Relaxed structures from a DFT study of Ta(NMe2)5 adsorbed on GaN(0001), with OH on three in four of the top Ga atoms and H2O on the rest

They can include metastable forms and reference structures, such as a clean host or a free molecule. Learned potentials proposed many of the starting structures, and made any amorphous part.

A slab (C10Ga48H54N53O12Ta), relaxed in r2SCAN+rVV10 with the first 57 atoms held:
178
Lattice="11.0056 0 0 -5.5028 9.5311 0 0 0 36" pbc="T T F"
H 1.828 0.011 5
H -0.904 1.588 5.001
H 1.827 3.166 5.001
H 7.331 3.188 5
H 4.599 4.765 5.001
H 7.33 6.343 5
H 1.828 6.365 5.001
H -0.904 7.942 5.001
H 1.827 9.52 5.001
N 7.339 0.003 6.021
N 4.586 1.588 5.954
N 10.085 1.588 6.021
N 1.836 3.18 6.021
N 7.339 3.174 6.02
N -0.917 4.766 5.954
N 4.582 4.765 6.021
N -3.667 6.357 6.02
N 1.836 6.351 6.021
N -0.921 7.942 6.021
N 4.586 7.942 5.954
N -3.667 9.528 6.02
Ga 3.708 0.068 6.604
Ga 0.917 1.588 6.64
Ga 6.341 1.589 6.604
Ga 3.708 3.109 6.604
Ga -1.795 3.245 6.604
Ga 0.839 4.766 6.604
Ga 6.42 4.765 6.64
Ga -1.795 6.286 6.604
Ga 3.708 6.422 6.604
Ga 0.917 7.942 6.64
Ga 6.342 7.943 6.604
Ga 3.708 9.463 6.603
N 3.668 0 8.56
N 9.171 0 8.56
N 0.917 1.589 8.56
N 6.42 1.589 8.56
N -1.834 3.177 8.56
N 3.668 3.177 8.56
N 0.917 4.766 8.56
N 6.42 4.766 8.56
N -1.834 6.354 8.56
N 3.668 6.354 8.56
N -4.586 7.943 8.56
N 0.917 7.943 8.56
Ga 1.834 0 9.198
Ga 7.337 0 9.198
Ga -0.917 1.589 9.198
Ga 4.586 1.589 9.198
Ga 1.834 3.177 9.198
Ga 7.337 3.177 9.198
Ga -0.917 4.766 9.198
Ga 4.586 4.766 9.198
Ga -3.668 6.354 9.198
Ga 1.834 6.354 9.198
Ga -0.917 7.943 9.198
Ga 4.586 7.943 9.198
N -0.913 1.601 11.132
N 1.835 3.174 11.144
N 7.335 3.162 11.144
N -0.916 4.775 11.141
N 4.587 4.769 11.142
N 7.338 6.34 11.133
N 1.827 6.355 11.142
N -0.912 7.943 11.144
N 4.584 7.954 11.136
N -3.667 9.526 11.13
N 4.589 1.591 11.154
N 1.823 9.527 11.15
Ga 9.167 0.022 11.771
Ga 0.918 1.576 11.778
Ga 6.418 1.581 11.826
Ga -1.832 3.191 11.79
Ga 3.671 3.178 11.785
Ga 0.912 4.764 11.791
Ga 6.428 4.752 11.784
Ga -1.836 6.359 11.801
Ga 3.663 6.367 11.765
Ga -4.58 7.932 11.765
Ga 0.914 7.937 11.817
Ga -1.836 9.527 11.792
N 9.178 0.041 13.706
N 0.93 1.566 13.71
N -1.831 3.203 13.721
N 6.422 4.733 13.719
N 0.917 4.753 13.741
N -1.851 6.362 13.742
N 3.674 6.384 13.71
N 6.423 7.92 13.696
N -1.846 9.528 13.726
N 6.411 1.568 13.802
N 3.671 3.198 13.752
N 0.916 7.92 13.768
Ga 1.824 3.161 14.303
Ga 4.599 4.791 14.285
Ga 4.597 7.979 14.259
Ga -0.902 1.626 14.361
Ga 4.559 1.577 14.393
Ga 7.359 3.162 14.405
Ga -0.926 4.78 14.404
Ga 1.847 6.335 14.394
Ga 7.323 6.34 14.373
Ga -0.935 7.946 14.401
Ga -3.673 9.508 14.374
Ga 1.857 9.503 14.404
O 4.201 1.656 16.206
O -0.637 1.829 16.166
O 1.908 2.86 16.217
O 7.656 3.266 16.214
O -0.78 5.11 16.205
O 4.617 5.074 16.203
O 2.192 6.114 16.194
O 6.971 6.268 16.189
O -1.004 8.167 16.221
O 4.66 8.214 16.18
O 2.24 9.34 16.203
O -3.969 9.375 16.197
H 2.749 2.298 16.39
H 3.75 5.537 16.431
H 5.434 5.647 16.388
H 3.829 8.724 16.419
H 5.511 8.734 16.383
H 1.086 2.367 16.476
H 4.263 0.767 16.591
H 9.542 2.113 16.585
H 7.463 5.519 16.56
H 1.448 5.672 16.628
H -0.977 7.298 16.648
H -3.349 8.731 16.569
H 6.977 2.838 16.75
H -1.174 4.405 16.732
H 1.571 8.815 16.659
H 6.288 1.215 17.926
H 0.486 4.058 18.203
H 9.204 0.259 18.411
H -0.032 0.265 18.494
H -2.747 5.004 18.51
H 6.484 4.943 18.563
H 6.171 2.807 18.714
H 0.339 2.391 18.778
C 6.183 1.733 18.892
C 10.053 0.096 19.075
C 0.387 3.429 19.098
H 1.678 8.88 19.096
C 7.393 5.099 19.167
H -0.64 5.824 19.227
H 5.198 1.447 19.291
H 4.558 8.569 19.383
H 7.346 6.139 19.527
H 1.307 3.574 19.685
N 7.252 1.357 19.799
N -0.79 3.801 19.867
C 1.652 9.457 20.035
N 9.979 0.981 20.217
C -0.703 5.226 20.15
N 7.472 4.153 20.254
H 1.077 0.98 20.51
Ta 8.73 2.563 20.532
H 5.365 4.039 20.502
H 0.697 9.219 20.525
H 0.209 5.441 20.727
H -1.563 5.571 20.72
H 2.466 9.103 20.665
C 0.142 0.793 21.059
C 6.279 4.256 21.077
H -5.312 9.289 21.428
H 6.171 5.275 21.478
H 0.117 1.464 21.919
H 6.321 3.559 21.915
N 8.729 2.53 22.505
H 8.026 0.557 22.657
H -1.577 4.499 22.705
C 8.333 1.384 23.297
C -1.874 3.653 23.325
H 9.162 1.036 23.93
H 7.492 1.633 23.959
H -1.024 3.388 23.969
H 8.31 3.981 23.977

A slab (C10Ga48H54N53O12Ta), relaxed in r2SCAN+rVV10 with the first 57 atoms held:
178
Lattice="11.0056 0 0 -5.5028 9.5311 0 0 0 36" pbc="T T F"
H 1.828 0.011 5
H -0.904 1.588 5.001
H 1.827 3.166 5.001
H 7.331 3.188 5
H 4.599 4.765 5.001
H 7.33 6.343 5
H 1.828 6.365 5.001
H -0.904 7.942 5.001
H 1.827 9.52 5.001
N 7.339 0.003 6.021
N 4.586 1.588 5.954
N 10.085 1.588 6.021
N 1.836 3.18 6.021
N 7.339 3.174 6.02
N -0.917 4.766 5.954
N 4.582 4.765 6.021
N -3.667 6.357 6.02
N 1.836 6.351 6.021
N -0.921 7.942 6.021
N 4.586 7.942 5.954
N -3.667 9.528 6.02
Ga 3.708 0.068 6.604
Ga 0.917 1.588 6.64
Ga 6.341 1.589 6.604
Ga 3.708 3.109 6.604
Ga -1.795 3.245 6.604
Ga 0.839 4.766 6.604
Ga 6.42 4.765 6.64
Ga -1.795 6.286 6.604
Ga 3.708 6.422 6.604
Ga 0.917 7.942 6.64
Ga 6.342 7.943 6.604
Ga 3.708 9.463 6.603
N 3.668 0 8.56
N 9.171 0 8.56
N 0.917 1.589 8.56
N 6.42 1.589 8.56
N -1.834 3.177 8.56
N 3.668 3.177 8.56
N 0.917 4.766 8.56
N 6.42 4.766 8.56
N -1.834 6.354 8.56
N 3.668 6.354 8.56
N -4.586 7.943 8.56
N 0.917 7.943 8.56
Ga 1.834 0 9.198
Ga 7.337 0 9.198
Ga -0.917 1.589 9.198
Ga 4.586 1.589 9.198
Ga 1.834 3.177 9.198
Ga 7.337 3.177 9.198
Ga -0.917 4.766 9.198
Ga 4.586 4.766 9.198
Ga -3.668 6.354 9.198
Ga 1.834 6.354 9.198
Ga -0.917 7.943 9.198
Ga 4.586 7.943 9.198
N -0.914 1.602 11.132
N 1.837 3.174 11.144
N 7.335 3.163 11.142
N -0.915 4.775 11.141
N 4.588 4.769 11.143
N 7.339 6.341 11.133
N 1.828 6.355 11.144
N -0.912 7.944 11.144
N 4.584 7.955 11.136
N -3.668 9.525 11.132
N 1.824 9.526 11.149
N 4.588 1.591 11.152
Ga 9.167 0.021 11.773
Ga 0.917 1.578 11.777
Ga 6.417 1.58 11.822
Ga -1.833 3.191 11.789
Ga 3.672 3.179 11.786
Ga 0.913 4.763 11.791
Ga 6.429 4.752 11.786
Ga -1.836 6.359 11.799
Ga 3.665 6.368 11.766
Ga 0.914 7.938 11.819
Ga 6.425 7.931 11.768
Ga -1.836 9.529 11.79
N 3.656 0 13.724
N 9.178 0.041 13.709
N 0.927 1.571 13.709
N -1.833 3.206 13.721
N 6.426 4.733 13.721
N 0.92 4.75 13.742
N -1.849 6.364 13.738
N 3.677 6.386 13.71
N 6.422 7.917 13.702
N 6.41 1.563 13.789
N 3.674 3.198 13.755
N 0.916 7.92 13.773
Ga 1.827 3.16 14.305
Ga 4.603 4.793 14.286
Ga 4.596 7.981 14.269
Ga -0.904 1.629 14.361
Ga 4.563 1.577 14.392
Ga 7.355 3.156 14.405
Ga -0.927 4.784 14.398
Ga 1.849 6.333 14.391
Ga 7.329 6.337 14.379
Ga -0.938 7.948 14.399
Ga -3.675 9.51 14.365
Ga 1.855 9.507 14.408
O 4.241 1.655 16.215
O -0.658 1.857 16.165
O 1.923 2.85 16.229
O 7.594 3.17 16.222
O 4.642 5.071 16.199
O -0.824 5.156 16.191
O 2.228 6.115 16.182
O 6.99 6.265 16.199
O -1.04 8.165 16.217
O 4.655 8.247 16.192
O -3.98 9.411 16.185
O 2.235 9.373 16.209
H 2.775 2.307 16.397
H 3.786 5.545 16.435
H 5.478 5.616 16.394
H 3.819 8.755 16.424
H 5.501 8.78 16.381
H 1.123 2.326 16.486
H 4.279 0.76 16.588
H 9.5 2.111 16.563
H 7.55 5.583 16.601
H -1.013 7.294 16.641
H -3.368 8.766 16.568
H 6.899 2.683 16.682
H -0.905 4.37 16.742
H 1.47 5.739 16.651
H 1.563 8.871 16.688
H 0.58 7.26 18.133
H 6.214 4.208 18.29
H -1.69 3.439 18.433
H 0.096 3.485 18.396
H -2.61 8.023 18.429
H -4.378 7.962 18.535
H 0.538 5.605 18.764
H 6.249 5.864 18.913
C -0.787 3.304 19.034
C 0.556 6.654 19.051
C -3.457 8.166 19.102
C 6.258 4.816 19.205
H -0.57 9.001 19.16
H -0.732 2.244 19.327
H 7.387 2.471 19.324
H -3.494 9.228 19.392
H 1.5 6.856 19.58
H 5.337 4.6 19.767
N -0.593 6.997 19.868
N 7.44 4.493 19.987
C -0.555 8.433 20.104
N -0.804 4.183 20.176
C 7.416 3.063 20.253
N -3.339 7.303 20.254
H 1.313 4.189 20.382
Ta -2.06 5.748 20.569
H 5.573 7.262 20.617
H 0.376 8.706 20.622
H -1.398 8.757 20.71
H 6.511 2.8 20.82
H 8.288 2.751 20.825
C 0.4 3.996 20.966
C 6.522 7.484 21.129
H 0.467 2.959 21.33
H -4.543 8.527 21.476
H 0.407 4.663 21.828
H 6.592 6.835 22.003
N -1.988 5.756 22.539
H -0.933 7.567 22.666
H 7.975 3.948 22.77
C -1.372 6.811 23.316
C -2.549 4.715 23.375
H -1.769 4.234 23.982
H -0.576 6.412 23.96
H -2.109 7.303 23.966
H 7.706 5.125 24.065

A slab (C10Ga48H54N53O12Ta), relaxed in r2SCAN+rVV10 with the first 57 atoms held:
178
Lattice="11.0056 0 0 -5.5028 9.5311 0 0 0 36" pbc="T T F"
H 1.828 0.011 5
H -0.904 1.588 5.001
H 1.827 3.166 5.001
H 7.331 3.188 5
H 4.599 4.765 5.001
H 7.33 6.343 5
H 1.828 6.365 5.001
H -0.904 7.942 5.001
H 1.827 9.52 5.001
N 7.339 0.003 6.021
N 4.586 1.588 5.954
N 10.085 1.588 6.021
N 1.836 3.18 6.021
N 7.339 3.174 6.02
N -0.917 4.766 5.954
N 4.582 4.765 6.021
N -3.667 6.357 6.02
N 1.836 6.351 6.021
N -0.921 7.942 6.021
N 4.586 7.942 5.954
N -3.667 9.528 6.02
Ga 3.708 0.068 6.604
Ga 0.917 1.588 6.64
Ga 6.341 1.589 6.604
Ga 3.708 3.109 6.604
Ga -1.795 3.245 6.604
Ga 0.839 4.766 6.604
Ga 6.42 4.765 6.64
Ga -1.795 6.286 6.604
Ga 3.708 6.422 6.604
Ga 0.917 7.942 6.64
Ga 6.342 7.943 6.604
Ga 3.708 9.463 6.603
N 3.668 0 8.56
N 9.171 0 8.56
N 0.917 1.589 8.56
N 6.42 1.589 8.56
N -1.834 3.177 8.56
N 3.668 3.177 8.56
N 0.917 4.766 8.56
N 6.42 4.766 8.56
N -1.834 6.354 8.56
N 3.668 6.354 8.56
N -4.586 7.943 8.56
N 0.917 7.943 8.56
Ga 1.834 0 9.198
Ga 7.337 0 9.198
Ga -0.917 1.589 9.198
Ga 4.586 1.589 9.198
Ga 1.834 3.177 9.198
Ga 7.337 3.177 9.198
Ga -0.917 4.766 9.198
Ga 4.586 4.766 9.198
Ga -3.668 6.354 9.198
Ga 1.834 6.354 9.198
Ga -0.917 7.943 9.198
Ga 4.586 7.943 9.198
N -0.912 1.603 11.132
N 1.836 3.173 11.144
N 7.337 3.164 11.144
N -0.916 4.775 11.142
N 4.586 4.769 11.142
N 7.339 6.34 11.133
N 1.827 6.357 11.142
N -0.913 7.941 11.145
N 4.586 7.954 11.135
N -3.667 9.526 11.13
N 4.589 1.591 11.153
N 1.824 9.528 11.15
Ga 9.169 0.022 11.769
Ga 0.919 1.576 11.78
Ga 6.418 1.583 11.824
Ga -1.831 3.191 11.793
Ga 3.671 3.178 11.787
Ga 0.914 4.765 11.788
Ga 6.427 4.753 11.782
Ga -1.837 6.357 11.804
Ga 3.663 6.368 11.762
Ga -4.578 7.931 11.767
Ga 0.913 7.939 11.819
Ga -1.836 9.528 11.79
N 9.182 0.041 13.701
N 0.932 1.567 13.712
N -1.828 3.203 13.728
N 6.419 4.735 13.715
N 0.923 4.755 13.735
N -1.853 6.358 13.748
N 3.673 6.388 13.706
N 6.426 7.918 13.7
N -1.845 9.528 13.722
N 6.411 1.571 13.797
N 3.671 3.197 13.755
N 0.916 7.925 13.775
Ga 1.825 3.163 14.307
Ga 4.596 4.794 14.281
Ga 4.598 7.98 14.258
Ga -0.9 1.623 14.364
Ga 4.56 1.576 14.394
Ga 7.356 3.165 14.398
Ga -0.914 4.78 14.405
Ga 1.848 6.338 14.391
Ga 7.319 6.336 14.386
Ga -0.939 7.946 14.401
Ga -3.67 9.507 14.373
Ga 1.86 9.51 14.401
O 4.218 1.627 16.211
O -0.623 1.816 16.171
O 1.88 2.862 16.23
O 7.634 3.315 16.211
O -0.671 5.095 16.197
O 4.574 5.082 16.194
O 2.184 6.109 16.193
O 6.972 6.215 16.204
O -1.049 8.187 16.216
O 4.677 8.216 16.177
O -3.96 9.36 16.196
O 2.289 9.418 16.189
H 2.696 2.291 16.416
H 3.693 5.54 16.408
H 5.383 5.649 16.401
H 5.544 8.715 16.376
H 3.865 8.752 16.421
H 1.039 2.38 16.47
H 7.381 5.386 16.509
H 4.264 0.721 16.562
H 9.56 2.095 16.598
H 1.435 5.656 16.609
H -3.307 8.747 16.569
H 6.95 2.9 16.75
H -1.22 4.527 16.748
H -0.959 7.331 16.66
H 1.606 9.002 16.728
H 5.098 3.191 17.981
H 10.334 0.336 18.291
H 5.88 0.161 18.376
H -2.446 4.858 18.548
H 1.262 8.146 18.5
H -1.504 3.347 18.584
H 6.475 4.06 18.701
H 3.363 9.018 18.812
C 5.55 3.53 18.923
H 4.033 1.442 19.102
C 0.66 8.887 19.056
C -1.885 4.165 19.199
C 4.258 9.525 19.164
H 4.843 4.248 19.366
H -0.26 8.359 19.356
H 0.24 2.088 19.499
H -1.024 4.734 19.586
H 4.889 8.796 19.695
N 5.788 2.409 19.817
N 9.426 1.119 20.021
C 4.514 1.743 20.046
N 1.38 9.404 20.194
N 8.293 3.653 20.262
C -0.34 1.788 20.385
H 7.154 5.44 20.428
H 2.489 7.617 20.492
Ta 7.57 1.763 20.572
H 3.818 2.428 20.55
H 4.637 0.855 20.664
H 0.3 1.106 20.964
H -0.531 2.678 20.983
C 7.758 4.756 21.043
C 1.825 8.307 21.035
H 0.967 7.716 21.39
H -2.433 5.352 21.48
H 7.128 4.389 21.854
H 2.368 8.678 21.906
N 7.457 1.774 22.542
H 5.358 1.726 22.608
H 9.535 1.831 22.843
C 6.213 1.735 23.282
C 8.609 1.83 23.417
H 6.159 0.84 23.917
H 6.118 2.613 23.938
H 8.59 2.737 24.038
H 8.631 0.965 24.095

A slab (C10Ga48H54N53O12Ta), relaxed in r2SCAN+rVV10 with the first 57 atoms held:
178
Lattice="11.0056 0 0 -5.5028 9.5311 0 0 0 36" pbc="T T F"
H 1.828 0.011 5
H -0.904 1.588 5.001
H 1.827 3.166 5.001
H 7.331 3.188 5
H 4.599 4.765 5.001
H 7.33 6.343 5
H 1.828 6.365 5.001
H -0.904 7.942 5.001
H 1.827 9.52 5.001
N 7.339 0.003 6.021
N 4.586 1.588 5.954
N 10.085 1.588 6.021
N 1.836 3.18 6.021
N 7.339 3.174 6.02
N -0.917 4.766 5.954
N 4.582 4.765 6.021
N -3.667 6.357 6.02
N 1.836 6.351 6.021
N -0.921 7.942 6.021
N 4.586 7.942 5.954
N -3.667 9.528 6.02
Ga 3.708 0.068 6.604
Ga 0.917 1.588 6.64
Ga 6.341 1.589 6.604
Ga 3.708 3.109 6.604
Ga -1.795 3.245 6.604
Ga 0.839 4.766 6.604
Ga 6.42 4.765 6.64
Ga -1.795 6.286 6.604
Ga 3.708 6.422 6.604
Ga 0.917 7.942 6.64
Ga 6.342 7.943 6.604
Ga 3.708 9.463 6.603
N 3.668 0 8.56
N 9.171 0 8.56
N 0.917 1.589 8.56
N 6.42 1.589 8.56
N -1.834 3.177 8.56
N 3.668 3.177 8.56
N 0.917 4.766 8.56
N 6.42 4.766 8.56
N -1.834 6.354 8.56
N 3.668 6.354 8.56
N -4.586 7.943 8.56
N 0.917 7.943 8.56
Ga 1.834 0 9.198
Ga 7.337 0 9.198
Ga -0.917 1.589 9.198
Ga 4.586 1.589 9.198
Ga 1.834 3.177 9.198
Ga 7.337 3.177 9.198
Ga -0.917 4.766 9.198
Ga 4.586 4.766 9.198
Ga -3.668 6.354 9.198
Ga 1.834 6.354 9.198
Ga -0.917 7.943 9.198
Ga 4.586 7.943 9.198
N -0.913 1.603 11.132
N 1.835 3.173 11.144
N 7.336 3.164 11.144
N -0.917 4.774 11.142
N 4.584 4.769 11.142
N 7.338 6.341 11.133
N 1.826 6.358 11.142
N -0.914 7.941 11.145
N 4.585 7.955 11.135
N -3.669 9.526 11.13
N 4.588 1.591 11.153
N 1.823 9.528 11.15
Ga 9.168 0.022 11.769
Ga 0.917 1.576 11.78
Ga 6.417 1.583 11.823
Ga -1.832 3.191 11.793
Ga 3.669 3.178 11.786
Ga 0.912 4.765 11.789
Ga 6.426 4.753 11.782
Ga -1.838 6.357 11.803
Ga 3.662 6.369 11.762
Ga -4.579 7.931 11.767
Ga 0.912 7.939 11.819
Ga -1.837 9.528 11.789
N 9.18 0.041 13.702
N 0.929 1.568 13.713
N -1.831 3.203 13.729
N 6.417 4.736 13.715
N 0.921 4.755 13.736
N -1.855 6.357 13.746
N 3.67 6.389 13.706
N 6.424 7.918 13.7
N -1.848 9.529 13.72
N 6.409 1.572 13.797
N 3.668 3.198 13.755
N 0.913 7.926 13.775
Ga 1.822 3.163 14.307
Ga 4.594 4.795 14.28
Ga 4.596 7.981 14.26
Ga -0.903 1.623 14.365
Ga 4.557 1.576 14.392
Ga 7.353 3.165 14.398
Ga -0.917 4.78 14.406
Ga 1.845 6.339 14.391
Ga 7.318 6.337 14.386
Ga -0.943 7.946 14.399
Ga -3.672 9.507 14.373
Ga 1.857 9.511 14.402
O 4.213 1.624 16.209
O -0.63 1.812 16.174
O 1.878 2.862 16.23
O 7.627 3.314 16.211
O -0.679 5.094 16.198
O 4.574 5.089 16.191
O 2.181 6.112 16.193
O 6.97 6.217 16.203
O -1.067 8.183 16.212
O 4.675 8.222 16.179
O -3.962 9.361 16.196
O 2.285 9.422 16.189
H 2.695 2.29 16.414
H 3.693 5.547 16.407
H 5.386 5.654 16.397
H 5.542 8.722 16.377
H 3.862 8.757 16.423
H 1.04 2.378 16.472
H 7.382 5.391 16.512
H 4.252 0.717 16.558
H 9.55 2.092 16.595
H 1.433 5.66 16.611
H -3.31 8.746 16.567
H 6.942 2.898 16.748
H -1.214 4.512 16.748
H -0.975 7.327 16.656
H 1.601 9.009 16.73
H 5.05 3.23 17.962
H 5.793 0.247 18.317
H 10.219 0.302 18.359
H -2.448 4.802 18.546
H 1.102 8.193 18.453
H -1.552 3.266 18.618
H 6.431 4.082 18.694
H 3.231 8.991 18.845
C 5.492 3.574 18.906
C 0.514 8.954 18.997
H 3.934 1.515 19.082
C -1.921 4.101 19.217
C 4.127 9.482 19.219
H 4.79 4.313 19.325
H -0.437 8.463 19.258
H 0.137 2.01 19.639
H -1.053 4.649 19.616
H 4.743 8.736 19.744
N 5.691 2.462 19.82
C 4.401 1.82 20.031
N 9.294 1.061 20.093
N 1.217 9.428 20.164
N 8.22 3.626 20.268
H 7.14 5.452 20.397
C -0.472 1.704 20.503
H 3.706 2.523 20.513
H 2.251 7.598 20.474
Ta 7.443 1.76 20.591
H 4.498 0.939 20.664
C 7.704 4.75 21.029
C 1.596 8.307 21.004
H 0.141 1.002 21.087
H -0.667 2.586 21.112
H 0.706 7.744 21.326
H -2.478 5.32 21.487
H 7.041 4.41 21.826
H 2.124 8.647 21.896
N 7.285 1.769 22.56
H 5.201 2.036 22.578
H 9.34 1.507 22.912
C 6.031 1.909 23.271
C 8.41 1.64 23.463
H 5.828 1.026 23.893
H 6.054 2.784 23.937
H 8.283 0.773 24.128
H 8.511 2.531 24.099
